Computed values

## Ba3Cu2O6 (space group Cmmm)
an independent-particle absorption spectrum (r2SCAN, shifted to HSE06's gap) results
theoretical blueshift of the optical absorption onset from the electronic band gap: 0.13 eV
birefringence Δn at 589 nm: 1.532
refractive index at 589 nm: 3.09

## AgCaCdO3 (space group P-1, No. 2)
an independent-particle absorption spectrum (r2SCAN, shifted to HSE06's gap) results
theoretical blueshift of the optical absorption onset from the electronic band gap: 0.13 eV
birefringence Δn at 589 nm: 1.633
refractive index at 589 nm: 2.40

## BrF3HSiY (space group P2/m, No. 10)
an independent-particle absorption spectrum (r2SCAN, shifted to HSE06's gap) results
theoretical blueshift of the optical absorption onset from the electronic band gap: 0.00 eV
birefringence Δn at 589 nm: 0.292
refractive index at 589 nm: 1.76

## Li2Nb4O11 (space group R3c, No. 161), gap: HSE06, wavelength: 589, thickness: 500
an independent-particle absorption spectrum (r2SCAN, shifted to HSE06's gap) results
theoretical blueshift of the optical absorption onset from the electronic band gap: 0.24 eV
refractive index at 589 nm: 2.27
birefringence Δn at 589 nm: 0.059

## cubic perovskite BaO3Ti, gap: HSE06, wavelength: 589, thickness: 500
an independent-particle absorption spectrum (r2SCAN, shifted to HSE06's gap) results
theoretical blueshift of the optical absorption onset from the electronic band gap: 0.08 eV
refractive index at 589 nm: 2.41
birefringence Δn at 589 nm: 0.000
lab value: refractive index = 2.4 (cubic perovskite, single crystal, paraelectric phase); BaO3Ti (tetragonal, P4mm): size of the birefringence = 0.055 (single crystal, at 589 nm, 298 K, optically negative, nc < na)

## O6SnTi2 (space group C2/c, No. 15), gap: HSE06, wavelength: 2000, thickness: 500
an independent-particle absorption spectrum (r2SCAN, shifted to HSE06's gap) results
theoretical blueshift of the optical absorption onset from the electronic band gap: 0.13 eV
refractive index at 2000 nm: 2.21
birefringence Δn at 2000 nm: 0.072

## Ga2Te3 (space group Imm2, No. 44)
an independent-particle absorption spectrum (r2SCAN+rVV10, shifted to HSE06's gap) results
theoretical blueshift of the optical absorption onset from the electronic band gap: 0.34 eV
birefringence Δn at 589 nm: 0.576
refractive index at 589 nm: 3.53

## AcBiO4 (space group Cmc21)
an independent-particle absorption spectrum (r2SCAN, shifted to HSE06's gap) results
theoretical blueshift of the optical absorption onset from the electronic band gap: 0.10 eV

## GaLa5O17Ti4 (space group Pnnm, No. 58)
an independent-particle absorption spectrum (r2SCAN, shifted to HSE06's gap) results
theoretical blueshift of the optical absorption onset from the electronic band gap: 0.34 eV
birefringence Δn at 589 nm: 0.037
refractive index at 589 nm: 2.22

## ordered BeGe0.5Si0.5N2 (space group I-4, No. 82)
an independent-particle absorption spectrum (r2SCAN, shifted to HSE06's gap) results
theoretical blueshift of the optical absorption onset from the electronic band gap: 1.12 eV
birefringence Δn at 589 nm: 0.000
refractive index at 589 nm: 2.14

## ordered Ga0.75Al0.25Sb (space group I-42m, No. 121)
an independent-particle absorption spectrum (r2SCAN+rVV10, shifted to G0W0's gap) results
theoretical blueshift of the optical absorption onset from the electronic band gap: 0.11 eV
birefringence Δn at 589 nm: 0.006
refractive index at 589 nm: 4.55

## PtS2 (space group R-3m, No. 166), gap: HSE06, wavelength: 589, thickness: 500
an independent-particle absorption spectrum (r2SCAN, shifted to HSE06's gap) results
theoretical blueshift of the optical absorption onset from the electronic band gap: 0.48 eV
refractive index at 589 nm: 4.33
birefringence Δn at 589 nm: 0.559

## Mg2SnS2Cl4 (space group P-3m1)
an independent-particle absorption spectrum (r2SCAN+rVV10, shifted to HSE06's gap) results
theoretical blueshift of the optical absorption onset from the electronic band gap: 0.63 eV
birefringence Δn at 589 nm: 0.132
refractive index at 589 nm: 2.12

## RbNbO3 (space group P4mm)
an independent-particle absorption spectrum (r2SCAN, shifted to HSE06's gap) results
theoretical blueshift of the optical absorption onset from the electronic band gap: 0.88 eV
birefringence Δn at 589 nm: 0.155
refractive index at 589 nm: 2.25

## ordered HgTa0.5Nb0.5O3 (space group P1, No. 1)
an independent-particle absorption spectrum (r2SCAN, shifted to HSE06's gap) results
theoretical blueshift of the optical absorption onset from the electronic band gap: 0.41 eV
birefringence Δn at 589 nm: 0.428
refractive index at 589 nm: 2.16

## GeNi3O6 (space group R3, No. 146), gap: HSE06, wavelength: 589, thickness: 500
an independent-particle absorption spectrum (r2SCAN+U, shifted to HSE06's gap) results
theoretical blueshift of the optical absorption onset from the electronic band gap: 0.07 eV
refractive index at 589 nm: 3.43
birefringence Δn at 589 nm: 0.262

## AsGaHI (space group P3m1, No. 156)
an independent-particle absorption spectrum (r2SCAN, shifted to HSE06's gap) results
theoretical blueshift of the optical absorption onset from the electronic band gap: 0.04 eV
birefringence Δn at 589 nm: 0.170
refractive index at 589 nm: 2.67

## Pb2ZnO3 (space group Cmc21)
an independent-particle absorption spectrum (r2SCAN, shifted to HSE06's gap) results
theoretical blueshift of the optical absorption onset from the electronic band gap: 0.05 eV
birefringence Δn at 589 nm: 0.045
refractive index at 589 nm: 2.22

## FeMoO4 (space group P-1), gap: own, wavelength: 633, thickness: 200
r2SCAN+U results
theoretical blueshift of the optical absorption onset from the electronic band gap: 0.12 eV
theoretical Kane energy EP of the lowest direct interband transition: 0.04 eV
refractive index at 633 nm: 2.76
birefringence Δn at 633 nm: 0.487

## As3CuNaRb3Si (space group P-6, No. 174)
an independent-particle absorption spectrum (r2SCAN, shifted to HSE06's gap) results
theoretical blueshift of the optical absorption onset from the electronic band gap: 0.37 eV
birefringence Δn at 589 nm: 1.358
refractive index at 589 nm: 3.25

## CaIn2O4 (space group Fd-3m, No. 227), gap: HSE06, wavelength: 589, thickness: 500
an independent-particle absorption spectrum (r2SCAN, shifted to HSE06's gap) results
theoretical blueshift of the optical absorption onset from the electronic band gap: 0.79 eV
refractive index at 589 nm: 1.92
birefringence Δn at 589 nm: 0.000

## AgO3Sr2 (space group Cmcm, No. 63)
an independent-particle absorption spectrum (r2SCAN, shifted to HSE06's gap) results
theoretical blueshift of the optical absorption onset from the electronic band gap: 0.04 eV
birefringence Δn at 589 nm: 2.426
refractive index at 589 nm: 3.81

## BiLaO10Tc2 (space group Pc, No. 7), gap: HSE06, wavelength: 589, thickness: 500
an independent-particle absorption spectrum (r2SCAN, shifted to HSE06's gap) results
theoretical blueshift of the optical absorption onset from the electronic band gap: 0.05 eV
refractive index at 589 nm: 2.25
birefringence Δn at 589 nm: 0.029

## ordered InTa0.5Nb0.5O3 (space group R3, No. 146)
an independent-particle absorption spectrum (r2SCAN, shifted to HSE06's gap) results
theoretical blueshift of the optical absorption onset from the electronic band gap: 0.75 eV
birefringence Δn at 589 nm: 0.024
refractive index at 589 nm: 2.33